## cubic antiperovskite Ni3InC
GGA-PBEsol results
formation energy per atom: -0.10 eV atom⁻¹

## Tl2IBr (Fm-3m, no. 225)
r2SCAN+rVV10 results
atomic volume: 33.8 Å^3/atom

## Fe3AlH (Pm-3m, no. 221)
r²SCAN results
transport spin polarisation Pt (negative for minority spin): 44 %

## AcThP2 (R-3m, no. 166)
r²SCAN results
room-temperature resistivity: 17.4 μΩ·cm

## Sr3Ga2As4 (C2/c)
r²SCAN results
calculated density: 4.79 g/cm3
decomposition energy ΔEd (compound minus competing phases): -6 meV atom⁻¹
cohesive energy Ec: 3.56 eV atom⁻¹
lab value: density 4.847 g/cm³ (single crystal, 200 K, calculated from X-ray cell)

## CaSn2P2 (R-3m, no. 166)
r2SCAN+rVV10 results
total magnetic moment per atom: 0.00 Bohr magnetons per atom

## LaSnH (Cmcm, no. 63)
r²SCAN results
total magnetic moment per atom: 0.00 Bohr magnetons per atom

## Li2GeTe2 (Pmn21, no. 31)
HSE results
calculated minimum direct band gap: 1.27 eV

## Na2SrHgSb2 (P3m1, no. 156)
GGA-PBEsol results
formation energy per atom: -0.55 eV atom⁻¹

## Hf7O10F8 (P21/m, no. 11)
HSE results
formation energy per atom: -3.72 eV atom⁻¹

## thallium tetrafluoroaluminate (I4/mcm, no. 140)
r²SCAN results
formation energy per atom: -3.26 eV atom⁻¹

## K4BeAs2 (R-3m, no. 166)
r2SCAN+rVV10 with independent particles and r2SCAN+rVV10's gap results
electronic contribution to the relative permittivity at the independent-particle level: 5.02
spread in the absorption edge across light polarizations: 0.14 eV

## LiCrHf2N4 (I-4m2)
r²SCAN results
total magnetic moment per atom: 0.00 Bohr magnetons per atom

## SrGe2O (R3m, no. 160)
r²SCAN results
total magnetic moment per atom: 0.00 Bohr magnetons per atom

## LiSiBO4 (I-4)
HSE results
formation energy per atom: -2.69 eV atom⁻¹

## K2HfSe3 (C2/m)
r2SCAN+rVV10 results
total magnetic moment per atom: 0.00 Bohr magnetons per atom

## W2Te3O15 (P2/c, no. 13)
r2SCAN, harmonic results
upper-to-lower edge frequency ratio of the lowest phonon band gap (r2SCAN, 1 if no gap): 1.12
upper limit of the r2SCAN phonon spectrum: 1066 cm⁻¹
lowest zone-centre optical mode frequency calculated with r2SCAN (negative if imaginary): 14 cm⁻¹
centroid of the Te-projected phonon DOS calculated with r2SCAN: 254 cm⁻¹
r²SCAN average force constant of tellurium: 645 N/m

## Ca2AlGe2 (P4/mbm, no. 127)
GGA-PBEsol results
formation energy per atom: -0.56 eV atom⁻¹

## VCrB4 (R3m, no. 160)
r²SCAN results
maximum local magnetic moment: 0.73 μ_B
magnetization: 0.00 T
abs((N_↑ − N_↓)/(N_↑ + N_↓)) at EF: 0.0 %
energy change from FM to the most stable non-FM ordering: -22 meV per magnetic atom

## Ga3IrTeS2 (Cm, no. 8)
r2SCAN, of the electrons alone, at long wavelengths results
birefringence: 0.269
n: 3.450

## Na2AsH (Cmcm, no. 63)
r²SCAN results
atomic volume: 21.7 Å^3/atom

## Li4MgP2 (Pmm2, no. 25)
r2SCAN, averaged at 300 K results
average hole effective mass: 0.61 m₀

## Rb3Sn2F7 (Fmm2)
r²SCAN results
remark: without LO-TO splitting
top zone-centre optical mode: 402 cm⁻¹

## K3HTe (Pm-3m)
HSE results
calculated minimum direct band gap: 4.14 eV

## NbFeP (Pnma, no. 62)
r²SCAN results
calculated density: 7.91 g/cm3
decomposition energy ΔEd (compound minus competing phases): -49 meV atom⁻¹
cohesive energy Ec: 5.61 eV atom⁻¹
electronic DOS g(EF): 0.26 per eV per atom

## CrB-type ThRu
rev-vdW-DF2 results
calculated density: 12.48 g/cm3
electronic DOS g(EF): 0.61 per eV per atom

## NbMnGe (P-62m)
r²SCAN results
transport spin polarisation Pt: 0.0 %
minimum directional plasma frequency: 2.15 eV
ωp (maximum over directions): 2.37 eV
resistivity–mean free path product: 24.1 10⁻¹⁶ Ω m²
ρλ figure of merit along the optimum axis: 23.9 10⁻¹⁶ Ω m²
ρ × λ (worst-case axis): 24.4 10⁻¹⁶ Ω m²

## KNbN2 (I-42d, no. 122)
r²SCAN results
atomic volume: 18.3 Å^3/atom

## TiSiS (P4/nmm, no. 129), compare: mixture
LDA against the same mixture results
ΔE_LDA vs. competing-phase mixture: -6 meV atom⁻¹

## LuAgCdSe3 (Imm2, no. 44)
r2SCAN, of the electrons alone, at long wavelengths results
birefringence: 0.078
n: 2.975

## LiMgCd (I4mm)
r²SCAN results
calculated band-gap energy: 0.00 eV

## Na5CaSnSb (R3m, no. 160)
G0W0 with spin-orbit coupling results
calculated band-gap energy: 0.73 eV